First-principles data

When hexagonal diamond Si (P63/mmc) (-2% biaxial strain in the (11-20) plane) is calculated with spline MEAM (force field), the E_strain is 9.638 meV atom⁻¹ and the average in-plane stress (σ_xx + σ_yy)/2 (tensile > 0) is -3.767 GPa.

We ran MACE-MPA-0+D3(BJ) (machine-learned potential) on S1 Sb2 Se1 Te1 (P21/m) (+1% biaxial strain in the (010) plane) and found that its E_strain is 0.985 meV atom⁻¹ and its average in-plane stress (σ_xx + σ_yy)/2 (tensile > 0) is 0.551 GPa.

We ran DFT-r2SCAN on β-HgS (F-43m) (+1% uniaxial strain along [001], other dimensions held) and found that its E_strain is 0.542 meV atom⁻¹ and its σ_uniaxial (tensile > 0) is 0.669 GPa.

When ThSi2-type YSi2 (I41/amd) (-3% uniaxial strain along [100]) is calculated with PET-OMat-S (machine-learned potential), the E_strain is 2.742 meV atom⁻¹ and the σ_uniaxial (tensile > 0) is -1.818 GPa.